Crystal & Symmetry & System & Functional & Remark & Result & expt. \\
\hline
monoclinic Mg$_{3}$Mn$_{2}$O$_{18}$Pt$_{4}$Sr$_{3}$ & C2/m & - & hybrid DFT (HSE06) & - & calculated bandgap energy 2.78 eV & - \\
AgF$_{6}$Mn & P$\bar{1}$, #2 & - & r2SCAN+U & - & largest atomic magnetic moment 2.46 μ_B; magnetization 0.23 T; energy gain of the FM state over the most stable alternative spin configuration -18 meV per magnetic atom & - \\
monoclinic C$_{40}$Si$_{39}$Ti (10$\bar{1}$) & Pm & - & DFT (r2SCAN) & may be polar & surface energy γ 3.49 J m-2 & - \\
orthorhombic HfN$_{3}$ORb$_{2}$Ta & Pbca & - & DFT (r2SCAN) & - & ΔE$_{f}$ -1.58 eV per atom & - \\
tetragonal MgBe$_{3}$Se$_{4}$ (magnesium beryllium selenide) & I$\bar{4}$2m & - & hybrid DFT (HSE06) & - & calculated direct band gap 3.53 eV; calculated band gap with SOC 3.38 eV & - \\
tetragonal Bi$_{4}$Nd$_{4}$O$_{6}$Sr$_{2}$TeY$_{2}$ & I4/mmm & - & r2SCAN, from the optical spectrum & - & Drude plasma frequency 4.42 eV & - \\
Dy2RhCu & Fm-3m & - & DFT (r2SCAN) & - & r2SCAN square-wire resistivity ρ (w = 8 nm, T = 300 K) 25.6 μΩ cm & - \\
rhombohedral Ba$_{3}$InLu$_{2}$O$_{9}$Y & R3 & - & DFT (r2SCAN) & - & net magnetization 0.00 Bohr magnetons per atom & - \\
TiTe3 & P21/m & (10-3) surface & r2SCAN+rVV10 & perhaps lowered by a distortion & surface energy γ 0.26 J m-2 & - \\
hexagonal Mg$_{2}$HfB$_{6}$ (magnesium hafnium boride) & P6/mmm & - & DFT (r2SCAN) & - & Drude plasma frequency calculated with r2SCAN 4.89 eV; r2SCAN square-wire resistivity ρ (w = 8 nm, T = 300 K) 17.8 μΩ cm; phonon contribution to the resistivity at 77 K (Ziman formula, r2SCAN meta-GGA) 0.23 μΩ cm; electron transport lifetime τ$_{tr}$ at 300 K (Drude model, r2SCAN) 19.6 fs; temperature coefficient of the phonon-limited resistivity at 300 K 0.612 % per K; ρ$_{max}$/ρ$_{min}$ over crystal directions in r2SCAN 5.19 & - \\
orthorhombic Mn$_{2}$PtO$_{6}$ (manganese platinum oxide) & Pnnm & - & r2SCAN+U & - & cell volume per atom 9.8 Å³/atom & - \\
orthorhombic Cu$_{2}$O$_{3}$Si & Pmmn & - & r2SCAN+U+rVV10 & - & minimum optical vibrational frequency 66 1/cm; highest phonon frequency at Γ with the non-analytical term correction 1110 1/cm; total hyperbolic bandwidth 420 1/cm; lowest polar phonon frequency 120 1/cm & - \\
orthorhombic BC$_{11}$Li$_{2}$ & Pmm2 & spin-orbit: if heavy & linear response in r2SCAN & - & electron-phonon interaction constant λ 0.26 & - \\
trigonal intermetallic Hg$_{2}$Sn (0001) & P$\bar{3}$m1 & - & r2SCAN+rVV10 & - & work function φ 4.20 eV & - \\
PdIBr & I-4 & - & an optimally tuned hybrid (PBE-based) & - & tuned short-range exact-exchange admixture 35.3 %; quadratic spread of the Wannier function used to tune the functional 2.38 Å² & - \\
trigonal AsTe$_{4}$W$_{2}$ & P$\bar{3}$m1 & - & r2SCAN+rVV10 & - & mass density 8.81 g/cm^3; atomization energy per atom 4.34 eV per atom & - \\
monoclinic B$_{6}$CrMo$_{2}$P$_{12}$Si$_{2}$ (001) & C2 & spin-restricted & DFT (r2SCAN) & - & work function φ 4.68 eV & - \\
BiCu2BS4 & P3121 & (10-12) surface & DFT (r2SCAN) & - & surface energy γ 0.28 J m-2 & - \\
trigonal AsBrMgZn & P$\bar{3}$m1 & temperature: 900, bands: hse06, carriers: electrons, doping: 19 & AMSET without the carriers' screening of phonons (r2SCAN's bands fitted to HSE06's, with spin-orbit coupling) & - & Seebeck coefficient calculated with AMSET at 900 K and an electron concentration of 10¹⁹ cm⁻³ -485 μV/K; n-type PF_max at 900 K calculated with AMSET 18.5 μW/(cm K²); AMSET-calculated best-axis power factor (PF) at 900 K, maximized over electron concentration 27.5 μW/(cm K²); ratio of the maximum n-type power factor along the best axis to the worst-axis power factor at the same carrier concentration (AMSET, 900 K) 59.4; maximum n-type thermoelectric figure of merit at 900 K for an assumed κ$_{L}$ 1.04 & - \\
RhCu3Be4 & Im-3m & spin-orbit: if heavy & DFT (r2SCAN) & - & Allen–Dynes logarithmic average frequency 21.4 meV; r2SCAN London penetration depth λ$_{L}$ in the clean limit, including any SOC correction 40 nm; ξ$_{0}$ (clean limit, r2SCAN + any SOC correction) 182 nm; relative spread of the superconducting gap over the Fermi surface (r2SCAN, with any SOC correction) 40 %; λ⟨ω²⟩ (r2SCAN, with any SOC correction) 553 meV² & - \\
stannite CdCu$_{2}$SiTe$_{4}$ & I$\bar{4}$2m & temperature: 600, bands: hse06, carriers: electrons, doping: 19 & r2SCAN's bands fitted to HSE06's (with spin-orbit coupling) & - & bandgap of the input band structure (HSE06 with SOC) 1.13 eV & - \\
orthorhombic SrTaNbO$_{4}$ (strontium tantalum niobium oxide) & Pmc2$_{1}$ & - & hybrid DFT (HSE06) & - & cell volume per atom 13.3 Å³/atom & - \\
LiAlSn3O8 & P63mc & temperature: 300 & hybrid DFT (HSE06) & - & largest eigenvalue of the κ$_{l}$ tensor at 300 K (HSE06 + BTE) 14.07 W/m·K; mean phonon thermal conductivity κ$_{ph}$ at 300 K for isotopically pure material (Boltzmann transport, HSE06) 13.51 W/m·K; relative contribution of four-phonon processes to the scattering of heat-carrying modes at 300 K, from the Boltzmann transport equation with HSE06 2.6 %; cutoff MFP giving half of the total lattice thermal conductivity at 300 K by the BTE with the HSE06 hybrid functional 91.3 nm; aa component of the lattice thermal conductivity tensor at 300 K (phonon Boltzmann equation, DFT-HSE06) 14.07 W/m·K; lattice thermal conductivity κ$_{b}$ at 300 K from HSE06 BTE calculations 14.07 W/m·K & - \\
orthorhombic GeSSe & Pmmn & - & hybrid DFT (HSE06) & - & calculated direct band gap 1.36 eV; calculated band gap with SOC 1.05 eV & - \\
monoclinic Al$_{2}$O$_{3}$ (alumina) & Cm & - & DFT (r2SCAN) & - & calculated bandgap energy 4.75 eV & Al2O3 (phase not stated): band gap = 8.8 eV (direct) \\
Ag2MgGeS4 & I-42m & - & DFT (r2SCAN) & - & mass density 4.09 g/cm^3; ΔE vs. competing phases 23 meV per atom; atomization energy per atom 3.53 eV per atom & - \\
orthorhombic PbPt$_{3}$O$_{6}$ (lead platinum oxide) & Cmmm & - & DFT (r2SCAN) & - & modulus of rigidity 59 GPa; elastic modulus (E) 161 GPa & - \\
delafossite CuScO2 & R-3m & temperature: 300 & DFT (r2SCAN) & - & highest principal lattice thermal conductivity (LTC) at 300 K from an r2SCAN phonon BTE calculation 28.96 W/m·K; direction-averaged phonon thermal conductivity of the isotopically pure crystal at 300 K from the Boltzmann transport equation with r2SCAN 22.79 W/m·K; 4ph scattering rate Γ$_{4ph}$ normalised by the total rate for heat-carrying modes at 300 K (BTE with r2SCAN force constants) 18.3 %; MFP below which phonons contribute 50% of κ$_{lat}$ at 300 K (r²SCAN, BTE) 72.7 nm; lattice contribution to the thermal conductivity along a at 300 K (Boltzmann transport, r2SCAN functional) 19.07 W/m·K; κ$_{lat}$,b (300 K, BTE, r2SCAN) 19.07 W/m·K & - \\
monoclinic FeNbO$_{4}$ (iron(III) niobate) & P2$_{1}$/c & - & r2SCAN+U & - & largest atomic magnetic moment 4.01 μ_B; magnetization 0.00 T; energy gain of the FM state over the most stable alternative spin configuration -91 meV per magnetic atom & - \\
rhombohedral WMo$_{3}$Te$_{8}$ (tungsten molybdenum telluride) & R3m & - & r2SCAN+rVV10 & - & bulk modulus B 39 GPa & - \\
triclinic LiNi$_{7}$O$_{8}$ (lithium nickel oxide) & P$\bar{1}$ & - & DFT (r2SCAN) & - & modulus of rigidity 98 GPa; elastic modulus (E) 252 GPa & - \\
alpha-gadolinium pyrosilicate & - & - & Boltzmann equation in the hybrid HSE06 & - & coherence (tunnelling) conductivity normalised to total κ$_{L}$ at 300 K (HSE06 + BTE) 27.32 %; mode-averaged phonon linewidth normalized by frequency at 300 K with the HSE06 hybrid functional 2.3 % & - \\